Compound & Space group & Case & Functional & Remark & E_surf [J m⁻²] \\
\hline
cristobalite-type AlPO4 & I-4 & (100) surface, 10.2 Å film & PBE & - & 1.06 \\
intermetallic TiWRh2 & P4/mmm, no. 123 & (110)-oriented surface, 7.9 Å film & rev-vdW-DF2 & doubtful: it includes the strain energy of another functional's geometry & 2.80 \\
Nb2AlC MAX phase & - & (10-10)-oriented surface, 13.5 Å film & PBE & - & 2.81 \\
rutile MoO2 & - & (001)-oriented surface, 4.7 Å film & PET-OMat-S (machine-learned potential) & doubtful: the cells may differ in a second way, such as a distortion that only some of them made, so their differences needn't come from the stated change & 2.03 \\
LaY2LuO6 (lanthanum yttrium lutetium oxide) & P3m1, no. 156 & (11-20)-oriented surface, 5.5 Å film & PBEsol & - & 1.36 \\
o-HfO2 & Pca21, no. 29 & (010)-oriented surface, 15.1 Å film & PBE & - & 1.79 \\
intermetallic TiWGa6 & C2/m, no. 12 & (010)-oriented surface, 3.8 Å film & PET-MAD-S 1.6 (machine-learned potential) & - & 1.53 \\
ZrTiSi4 & Amm2 & (010) surface, 7.2 Å film & r2SCAN & doubtful: it includes the strain energy of another functional's geometry & 2.01 \\
intermetallic TiAu3 & I4/mmm, no. 139 & (100)-oriented surface, 4.3 Å film & PET-OMat-S (machine-learned potential) & - & 1.01 \\
CoCu2 & I4/mmm & (001) surface, 22.0 Å film & PBEsol & - & 1.83 \\
VW3Ge2Si6 & C2/m & (100) surface, 3.9 Å film & PBE & doubtful: it includes the strain energy of another functional's geometry & 1.90 \\
LiCuO & I4/mmm & (100) surface, 8.5 Å film & PBE & - & 2.23 \\
intermetallic RuRhAl2 & P4/mmm, no. 123 & (110)-oriented surface, 4.2 Å film & PBEsol & - & 2.56 \\
SnGe2O6 & C2/c, no. 15 & (001)-oriented surface, 5.3 Å film & PBE+D3(BJ) & doubtful: it includes the strain energy of another functional's geometry & 1.33 \\
Rb2PtC2 (rubidium platinum carbide) & P-3m1, no. 164 & (11-20)-oriented surface, 11.0 Å film & PBEsol & doubtful: it includes the strain energy of another functional's geometry & 0.32 \\
MnAu2Al & Fm-3m & (110) surface, 6.7 Å film & PBEsol & - & 1.22 \\